BaCu6Si2 [Cmcm], (041) surface by r2SCAN meta-GGA -> surface energy 1.18 J/m2
Hf2PbCs2O6 [P21] by r2SCAN meta-GGA -> density 7.40 g/cm³, energy above competing phases 63 meV/atom, cohesive energy 5.76 eV/atom
NiZrB2O6 [R-3], neutral missing oxygen atom (VO) by r2SCAN+U -> change of the net moment by a vacancy 0.00 μB
ordered Hf0.25Ti0.75C [Pm-3m] by r2SCAN meta-GGA -> volume 10.8 Å³/atom